compound  symmetry  system  method  remark  result
Li2LaBiTe4  P2/m  -  r2SCAN  without LO-TO splitting  highest zone-center phonon 196 cm-1
tetragonal MgGdPtGe$_{2}$ (magnesium gadolinium platinum germanide)  I$\bar{4}$m2, tetragonal  -  AM05+U  -  calculated band gap 0.00 eV
trigonal InAl$_{2}$N$_{3}$ (indium aluminum nitride)  P$\bar{3}$m1, trigonal  P = 6 GPa  PBEsol  -  volume 9.5 Å³/atom
orthorhombic BaPdPt$_{2}$O$_{6}$ (barium palladium platinum oxide)  Cmmm, orthorhombic  -  PBEsol  -  density of states within about 0.2 eV of the Fermi level 0.276 states/eV per atom; shear modulus (Hill average) 51.54 GPa; Young's modulus (Hill average) 141.3 GPa; Poisson's ratio (Hill average) 0.371; longitudinal speed of sound in a polycrystal 5.137 km/s; transverse speed of sound in a polycrystal 2.328 km/s
tetragonal Hf-Ru-Rh compound Hf$_{2}$RuRh  P4/mmm, tetragonal  -  r2SCAN  -  formation energy -0.87 eV/atom
tetragonal Ba-Mg-Al compound BaMgAl  I4/mmm, tetragonal  -  HSEsol  -  elastic constant C33 40.10 GPa; elastic constant C44 11.35 GPa; Poisson's ratio (Hill average) 0.259; longitudinal speed of sound in a polycrystal 3.801 km/s; transverse speed of sound in a polycrystal 2.169 km/s; elastic Debye temperature 228.1 K
tetragonal NiCoS$_{2}$ (nickel cobalt sulfide)  P$\bar{4}$m2, tetragonal  -  r2SCAN+rVV10  not the ground state  density of states within about 0.2 eV of the Fermi level 0.685 states/eV per atom; mean Fermi velocity 3.582 10⁵ m/s; spin polarisation near the Fermi level 47.99 %; largest spin moment on one atom 1.569 μB
trigonal SrFe$_{2}$Sb$_{2}$ (strontium iron antimonide)  P$\bar{3}$m1, trigonal  -  PBEsol  without LO-TO splitting  highest zone-center phonon 264 cm-1